First-principles data

With DFT-PBEsol, we obtain for CuIn2Sn2 [C2/c] (-3% uniaxial strain along [010]) a longest Sn–X distance (X = first-shell neighbor) of 3.337 Å.
With DFT (r2SCAN), we obtain for Pt3Zn3Sn2 [Pmm2] a longest Sn–X distance (X = first-shell neighbor) of 2.994 Å.
With rev-vdW-DF2, we obtain for PtP2SnSe6 [C2] (+1% uniaxial strain along [001]) a longest Sn–X distance (X = first-shell neighbor) of 3.270 Å and a mean transverse strain ε_trans of -0.139 %.
With DFT-PBEsol, we obtain for Fe4SnGe7 [Amm2] (+1% biaxial strain in the (100) plane) a longest Sn–X distance (X = first-shell neighbor) of 3.193 Å and an ε_⊥ (normal to the (100) plane) of -0.502 %.
With DFT-PBEsol, we obtain for SnGeSi4 [Imm2] (-2.25% biaxial strain in the (001) plane) a longest Sn–X distance (X = first-shell neighbor) of 2.533 Å and an ε_⊥ (normal to the (001) plane) of 1.830 %.
Calculations on PbSnTe2 [Pmma] (+1% biaxial strain in the (001) plane) with DFT (r2SCAN) yield a longest Sn–X distance (X = first-shell neighbor) of 3.242 Å and an ε_⊥ (normal to the (001) plane) of -1.104 %.
Calculations on yavapaiite-type BaSnP2O8 (+2.4% uniaxial strain along [001]) with DFT-PBEsol yield a longest Sn–X distance (X = first-shell neighbor) of 2.067 Å and a mean transverse strain ε_trans of -0.440 %.
With DFT-PBE, we obtain for SnGe [Imm2] a longest Sn–X distance (X = first-shell neighbor) of 2.866 Å.
Calculations on Rh2Sn [Pnma] (+2% uniaxial strain along [010]) with DFT (r2SCAN) yield a longest Sn–X distance (X = first-shell neighbor) of 2.961 Å and a mean transverse strain ε_trans of -0.769 %.
With DFT-PBEsol, we obtain for beta-SnS [Cmcm] (-1% biaxial strain in the (100) plane) a longest Sn–X distance (X = first-shell neighbor) of 2.861 Å.
Calculations on Sn2Cd2SeTe3 [Pmm2] with rev-vdW-DF2 yield a longest Sn–X distance (X = first-shell neighbor) of 3.218 Å.
With DFT-PBEsol, we obtain for Sn2GePb5 [Pmm2] (+3% biaxial strain in the (001) plane) a longest Sn–X distance (X = first-shell neighbor) of 2.950 Å and an ε_⊥ (normal to the (001) plane) of -3.911 %.
With DFT (r2SCAN), we obtain for Ag10Cu2Sn3Sb [Pm] (-1.6% uniaxial strain along [010]) a longest Sn–X distance (X = first-shell neighbor) of 3.116 Å and a mean transverse strain ε_trans of 0.678 %.
Calculations on SnSi5Ge6 [C2] (+3% uniaxial strain along [010]) with DFT-PBEsol yield a longest Sn–X distance (X = first-shell neighbor) of 2.613 Å and a mean transverse strain ε_trans of -0.803 %.
With DFT-PBE, we obtain for Cu4SnSiO8 [P2/m] (-3% biaxial strain in the (001) plane) a longest Sn–X distance (X = first-shell neighbor) of 2.227 Å and an ε_⊥ (normal to the (001) plane) of 2.506 %.
Calculations on KScSn2O6 [Pmm2] (-0.75% biaxial strain in the (010) plane) with DFT-PBE yield a longest Sn–X distance (X = first-shell neighbor) of 2.131 Å and an ε_⊥ (normal to the (010) plane) of 0.436 %.
With DFT-PBEsol, we obtain for Ag6GaSn [Pmm2] (-1.5% biaxial strain in the (001) plane) a longest Sn–X distance (X = first-shell neighbor) of 2.985 Å and an ε_⊥ (normal to the (001) plane) of 1.910 %.
Calculations on Si4GeSn3 [Cm] (-1.5% biaxial strain in the (001) plane) with DFT (r2SCAN) yield a longest Sn–X distance (X = first-shell neighbor) of 2.701 Å and an ε_⊥ (normal to the (001) plane) of 1.128 %.
Calculations on Ag2CuSn [Pmm2] (+0.8% biaxial strain in the (001) plane) with DFT-PBEsol yield a longest Sn–X distance (X = first-shell neighbor) of 2.973 Å and an ε_⊥ (normal to the (001) plane) of -1.017 %.
With DFT (r2SCAN), we obtain for Sn2Ge3S2Te3 [Cm] (-0.8% uniaxial strain along [010]) a longest Sn–X distance (X = first-shell neighbor) of 3.351 Å and a mean transverse strain ε_trans of 0.338 %.
With DFT-PBE, we obtain for Cu5NiSn2 [Pmm2] (+1.6% uniaxial strain along [010]) a longest Sn–X distance (X = first-shell neighbor) of 2.812 Å and a mean transverse strain ε_trans of -0.525 %.
Calculations on Co3Cu3Sn2 [Amm2] (-1.5% biaxial strain in the (001) plane) with DFT-PBEsol yield a longest Sn–X distance (X = first-shell neighbor) of 2.716 Å and an ε_⊥ (normal to the (001) plane) of 1.652 %.
Calculations on MgSn2CdS4 [Cmmm] (at 4 GPa) with DFT (r2SCAN) yield a longest Sn–X distance (X = first-shell neighbor) of 2.745 Å and a relative volume change of -5.301 %.
Calculations on SnGe7S2Se6 [Pm] (+1.6% biaxial strain in the (001) plane) with rev-vdW-DF2 yield a longest Sn–X distance (X = first-shell neighbor) of 2.762 Å and an ε_⊥ (normal to the (001) plane) of -0.628 %.